Simulation summary

Crystal  Space group  Method  Electron effective mass m* [m0]
KNaH2S2  Pm, #6  DFT (LDA)  0.36